## orthorhombic Br$_{2}$Ca$_{3}$Fe$_{2}$O$_{5}$ [Imm2, no. 44]
r2SCAN+rVV10 results
total magnetic moment per atom: 0.00 μ_B/atom

## Cs3KCdSe3 [P31c]
r2SCAN+rVV10 results
total magnetic moment per atom: 0.00 μ_B/atom

## monoclinic Cs$_{2}$(OH)$_{2}$·H$_{2}$O [C2, no. 5]
r2SCAN results
total magnetic moment per atom: 0.00 μ_B/atom

## orthorhombic Bi$_{2}$Hg$_{2}$LiPd [F222, no. 22]
PBE results
total magnetic moment per atom: 0.00 μ_B/atom

## cubic EuHfO$_{3}$
r2SCAN results
total magnetic moment per atom: 1.40 μ_B/atom

## Mg2ZnN2 [C2/c]
r2SCAN results
total magnetic moment per atom: 0.00 μ_B/atom

## La2WMoN6 [R3]
r2SCAN+rVV10 results
total magnetic moment per atom: 0.00 μ_B/atom

## monoclinic Cl$_{4}$Cu [P2$_{1}$/c, no. 14]
r2SCAN results
remark: the magnetic order is undecided
total magnetic moment per atom: 0.20 μ_B/atom